Compound; Space group; Case; Functional; Remark; Result
bare m-HfO2(001) surface; -; "C atom (in C3H7O; bonded to H, O and 2 C) of reacted iPrOH (split into C3H7O (on Hf) and H (on O)), adsorption density 0.95 nm⁻²"; PBEsol ΔSCF on r2SCAN+rVV10 geometries; "its lab check passed, but had no case like this; the surface is metastable, as it has a lower form; other products may be lower"; EB(C 1s) (adsorbate-free surface E_vac = 0, calibrated to one experimental line) 291.83 eV
TiSi2; Fddd; free-standing 0.62 nm thick (010) film, with a the shortest axis and c the longest, 9 atomic layers, both faces Si-terminated and cut 0.72 Å above the next Ti layer, with 4.9 H atoms/nm² adsorbed in an ordered layer on the top face, 300 K, current along [100]; r2SCAN; not checked against measurements; "conductance per unit width in the ballistic limit (Fermi energy shifted by -0.2 eV) 2.71 G₀/nm; conductance per unit width in the ballistic limit (Fermi energy shifted by -0.1 eV) 2.33 G₀/nm; conductance per unit width in the ballistic limit (Fermi energy shifted by +0.1 eV) 2.66 G₀/nm; conductance per unit width in the ballistic limit (Fermi energy shifted by +0.2 eV) 4.10 G₀/nm"
hydroxylated monoclinic ZrO2 (-111) facet with 4.5 μ-OH groups per nm²; -; "Cl atom (bonded to Si, and to Zr of the surface; one of 2 alike) of intact adsorbed SiHCl3, adsorption density 0.75 nm⁻²"; r2SCAN on r2SCAN+rVV10 geometries; "at best metastable, as a reacted form is lower; a bond of the surface opens"; "ground-state q_Bader(Cl) -0.71 e; Bader charge on core-ionised Cl, counting the hole's positive charge 0.01 e; number of electrons gained by the adsorbate on core-hole formation from Bader analysis, which overestimates the charge transfer 0.22"
Mo(PF3)2* → Mo(PF3)* + PF3* on the Mo/N-terminated β-Mo2N(001) surface; -; -; harmonic transition-state theory on RPBE//rev-vdW-DF2; "the barrier may be far too high, as the path may not begin at the reactant's lowest pose; no saddle, as the path falls straight to the products"; "log₁₀ of the forward rate constant kf (s⁻¹) at 200 °C 6.8; log₁₀ of the forward rate constant kf (s⁻¹) at 300 °C 7.9; log₁₀ of the forward rate constant kf (s⁻¹) at 400 °C 8.7; log₁₀(k_−1/s⁻¹), reverse step, per site with θ = 1 for each reacting adsorbate, T = 300 °C 8.0"
amorphous In-Ga-Zn oxide (In:Ga:Zn = 1:2:1); -; "O atom (bonded to 2 Ga and 2 Zn; 2.72 Å from the defect) at an O vacancy holding one H (charge -1; as H on metal; the missing O was bonded to 2 Ga and 1 Zn; nearest metals Ga at 1.4 Å, Ga at 2.1 Å, Zn at 2.6 Å, Ga at 2.9 Å and Ga at 3.1 Å)"; r2SCAN; "such values missed their lab check; a learned potential made the glass; it may ionize in a larger cell; metals trap two of the electrons, and in HSE06 such forms are almost never as stable as charge +1"; "¹⁷O quadrupolar coupling constant C_Q 1.99 MHz; η (EFG) 0.87"
the reaction Ni(Me-amd)2* → Ni(Me-amd)* + Me-amd* on Al-terminated NiAl(100); -; Me-amd: N,N'-dimethylacetamidinate; optB88-vdW//rev-vdW-DF2; this method puts whole depositions too far uphill; ΔrE for separately adsorbed species -1.07 eV
gaseous InMe3(SMe2); -; name: (dimethyl sulfide)trimethylindium; CCSD(T)//ωB97X-D3(BJ); "not checked against measurements; the ion is at best metastable"; vertical electron detachment energy of the weakly bound anionic fragment complex 1.16 eV
a Ga vacancy near the interface of SiO2 on the polar faces of Al0.25Ga0.75N; -; 5.8 Å into the Al0.25Ga0.75N from interface 1, the metal face, (0001), of Al0.25Ga0.75N against SiO2, at a site bonded to 4 N; TASK; "one site in one model; a metastable level in HSE06; the defect moves or rebonds away from this site; includes a wider rearrangement of the stack; not converged with the cell's size; an unsure charge correction; a broken-symmetry spin state; the same calculation in HSE06 missed its lab check"; defect transition level (+3/+1) above EV of Al0.25Ga0.75N 0.24 eV
amorphous In-Zn oxide (In:Zn = 1:2); -; "O atom (bonded to 2 In and 2 Zn; 2.85 Å from the defect) at an O vacancy holding one H (charge -1; as H on metal; the missing O was bonded to 4 Zn; nearest metals Zn at 1.8 Å, Zn at 1.8 Å, Zn at 2.0 Å, Zn at 2.1 Å and Zn at 2.9 Å)"; r2SCAN; "such values missed their lab check; a learned potential made the glass; it may ionize in a larger cell; metals trap two of the electrons, and in HSE06 such forms are almost never as stable as charge +1"; "¹⁷O quadrupolar coupling constant C_Q -1.95 MHz; η (EFG) 0.34"
amorphous ternary oxide containing indium and zinc in a mole ratio of 1 to 5; -; "O atom (of a hydroxyl; neighbours Zn at 1.94 Å (which has 4 O), Zn at 2.03 Å (4 O), Zn at 2.26 Å (4 O); H at 0.983 Å; 0.98 Å from the defect) at interstitial H (charge +1; as a hydroxyl; nearest metals Zn at 2.2 Å, Zn at 2.4 Å, Zn at 2.4 Å, Zn at 2.7 Å and In at 2.7 Å), 1 eV broadening, energies calibrated against the measured ZnO peak"; r2SCAN with a full core hole; "such values missed their lab check; a learned potential made the glass; includes a lasting rearrangement of the glass"; "photon energy at which the O K-edge absorption cross section first reaches 0.25 Mb 533.24 eV; E_centroid (O K-edge XAS, 528–548 eV) 539.48 eV; O K-edge NEXAFS peak position (1st of 3) 537.3 eV; O K-edge XAS peak position (peak 2 of 3) 538.6 eV; photon energy at the 3rd of 3 O K-edge absorption maxima 542.0 eV"
polar Pca2₁ Hf0.5Zr0.5O2 containing Mg on 6.25% of cation sites together with compensating O-site vacancies on 3.12% of O sites; -; (111) film, -2% biaxial strain, one Hf15Zr15Mg2O62 SQS, lowest-barrier unconstrained switching path found, 32 f.u.; r2SCAN+rVV10; -; "transition-state volume per cation 32.95 Å^3; computed energy gap (at the transition state) 4.37 eV"
decomposition of Al(CH3)2Cl* to Al(CH3)2* + Cl* on the Al/Co termination of CoAl(110) in the presence of preadsorbed aluminum (14.3 atoms/nm²); -; slab area 0.91 × 10⁻¹⁴ cm² per cell; rev-vdW-DF2; "this method missed its lab check on clean surfaces' barriers; it may split as it lands; further bonds break past the saddle"; reaction barrier measured from the adsorbed reactant 0.22 eV